Calculated properties

Task: estimate the HSE result for the (010) facet of Ca2Sr3Ba4 [#12] (6.7 Å thick).
Answer: work function φ 2.41 eV

Q: What does r²SCAN give for the (101) facet of Nb3B2 [#127] (8.7 Å thick)?
A: The density of states within about 0.2 eV of the Fermi energy is 0.537 states/eV per atom.

Task: estimate the DFT-LDA result for a tellurium dopant on an iodine site (next to 2 Cd) in ZnCdI4 [#115] (substituted fraction x = 1/16) (remark: doubtful: it includes the strain energy of another functional's geometry).
Answer: substitution energy E_sub 2.08 eV

Task: estimate the WC result for Ni3La4Sb8 [#115].
Answer: density of states within about 0.4 eV of the Fermi energy 0.580 states/eV per atom

Task: estimate the r²SCAN result for the (11-20) facet of AlNb4C2P [#187] (7.9 Å thick).
Answer: specific surface energy 2.59 J/m2

Task: estimate the GGA-PBEsol result for CdMg4ZnO6 [Cm].
Answer: formation energy -2.21 eV/atom

Q: What does GGA-PBEsol give for the (010) facet of Ga2Pd2Ba3 [#71] (9.8 Å thick)?
A: The work function φ is 2.60 eV.

Q: What does GGA-PBEsol give for Mn6Co5Ga [Cmmm] (remark: without LO-TO splitting)?
A: The highest phonon wavenumber at q = 0 (without LO–TO splitting) is 319 cm-1.

Q: What does HSE give for the (010) surface of ScAgF4 [P21/c] (5.2 Å film)?
A: The E_vac − E_CBM is 2.72 eV.

Q: What does DFT-LDA give for an aluminum dopant on a tin site in Sn2MnSbO8 [#65] (substituted fraction x = 1/4)?
A: The density of states within about 0.4 eV of the Fermi energy is 0.151 states/eV per atom, the spin polarization ratio near the Fermi energy is 11.43 %, the total magnetic moment per cell is 6.537 Bohr magnetons and the largest on-site spin moment is 3.315 Bohr magnetons.

Q: What does r²SCAN give for AlCoF6 [#148]?
A: The a-axis length is 4.925 angstrom and the cell parameter along the c axis is 12.88 angstrom.

Task: estimate the HSE result for InY4Se2S [#139].
Answer: bulk modulus K 74 GPa